1. monoclinic CrTaTe₄ [C2/m, No. 12]: r2SCAN+rVV10 monolayer thickness excluding van der Waals radii 3.45 Å, interlayer distance in the bulk crystal 6.75 Å, shortest interatomic distance between layers 3.95 Å
2. rhombohedral Sb₃Se₈V [R3̄m, No. 166]: r2SCAN+rVV10 monolayer thickness excluding van der Waals radii 3.34 Å, single-layer strain on separation from the parent crystal -0.2 %, interlayer distance in the bulk crystal 6.18 Å, shortest interatomic distance between layers 3.64 Å
3. triclinic BeF₁₂Sb₂ [P1, No. 1]: r2SCAN+rVV10 monolayer thickness excluding van der Waals radii 7.25 Å, interlayer distance in the bulk crystal 8.12 Å, shortest interatomic distance between layers 2.82 Å
4. orthorhombic PtTe₅V [Cmcm, No. 63]: r2SCAN+rVV10 monolayer thickness excluding van der Waals radii 4.36 Å, interlayer distance in the bulk crystal 6.57 Å, shortest interatomic distance between layers 3.90 Å
5. AgCrP2S6 [P2/c]: r2SCAN+rVV10 monolayer thickness excluding van der Waals radii 3.75 Å, interlayer distance in the bulk crystal 6.51 Å, shortest interatomic distance between layers 3.60 Å
6. monoclinic As₃I₇Se [Cm, No. 8]: r2SCAN+rVV10 monolayer thickness excluding van der Waals radii 3.52 Å, interlayer distance in the bulk crystal 6.71 Å, shortest interatomic distance between layers 3.94 Å
7. PdZrTe2 [P3m1]: r2SCAN+rVV10 monolayer thickness excluding van der Waals radii 3.80 Å, single-layer strain on separation from the parent crystal 0.0 %, interlayer distance in the bulk crystal 7.01 Å, shortest interatomic distance between layers 4.06 Å
8. triclinic Ba₃InN [P1̄, No. 2]: r2SCAN+rVV10 monolayer thickness excluding van der Waals radii 3.65 Å, interlayer distance in the bulk crystal 6.48 Å, shortest interatomic distance between layers 3.93 Å
9. monoclinic Mn₂O₆Ti [C2/m, No. 12]: r2SCAN+U+rVV10 monolayer thickness excluding van der Waals radii 1.91 Å, interlayer distance in the bulk crystal 4.40 Å, shortest interatomic distance between layers 2.97 Å
10. monoclinic Bi₄Se₃Te₃ [Cm, No. 8]: r2SCAN+rVV10 monolayer thickness excluding van der Waals radii 7.32 Å, single-layer strain on separation from the parent crystal -0.4 %, interlayer distance in the bulk crystal 10.20 Å, shortest interatomic distance between layers 3.83 Å
11. V2CSe2 [P-3m1]: r2SCAN+rVV10 monolayer thickness excluding van der Waals radii 5.53 Å, single-layer strain on separation from the parent crystal 0.0 %, interlayer distance in the bulk crystal 8.85 Å, shortest interatomic distance between layers 3.77 Å
12. Ta2NbSe6 [C2/m]: r2SCAN+rVV10 monolayer thickness excluding van der Waals radii 3.42 Å, interlayer distance in the bulk crystal 6.42 Å, shortest interatomic distance between layers 3.63 Å
13. rhombohedral PtSSe [R3̄m, No. 166]: r2SCAN+rVV10 monolayer thickness excluding van der Waals radii 2.58 Å, single-layer strain on separation from the parent crystal -0.5 %, interlayer distance in the bulk crystal 5.53 Å, shortest interatomic distance between layers 3.63 Å
14. Ta2PdSe6 [C2/m]: r2SCAN+rVV10 monolayer thickness excluding van der Waals radii 3.87 Å, interlayer distance in the bulk crystal 6.21 Å, shortest interatomic distance between layers 3.55 Å
15. BaCa3Ni2 [C2/m]: r2SCAN+rVV10 monolayer thickness excluding van der Waals radii 4.72 Å, interlayer distance in the bulk crystal 7.38 Å, shortest interatomic distance between layers 4.07 Å
16. CuAsSe2 [Cm]: r2SCAN+rVV10 monolayer thickness excluding van der Waals radii 2.79 Å, interlayer distance in the bulk crystal 5.65 Å, shortest interatomic distance between layers 3.59 Å
17. orthorhombic titanium nitride iodide (TiNI) [Pmmn, No. 59]: r2SCAN+rVV10 monolayer thickness excluding van der Waals radii 5.78 Å, single-layer strain on separation from the parent crystal 0.0 %, interlayer distance in the bulk crystal 9.03 Å, shortest interatomic distance between layers 4.18 Å
18. monoclinic Nb₂PtTe₆ [C2/m, No. 12]: r2SCAN+rVV10 monolayer thickness excluding van der Waals radii 4.20 Å, interlayer distance in the bulk crystal 6.79 Å, shortest interatomic distance between layers 3.77 Å
19. monoclinic Br₄NbORb [C2, No. 5]: r2SCAN+rVV10 monolayer thickness excluding van der Waals radii 3.62 Å, interlayer distance in the bulk crystal 6.22 Å, shortest interatomic distance between layers 3.71 Å
20. triclinic AgAs₂F₁₂ [P1̄, No. 2]: r2SCAN+rVV10 monolayer thickness excluding van der Waals radii 7.05 Å, interlayer distance in the bulk crystal 8.01 Å, shortest interatomic distance between layers 2.84 Å
21. NiO2 [P63mc]: r2SCAN+U+rVV10 monolayer thickness excluding van der Waals radii 1.89 Å, single-layer strain on separation from the parent crystal -0.2 %, interlayer distance in the bulk crystal 4.35 Å, shortest interatomic distance between layers 2.94 Å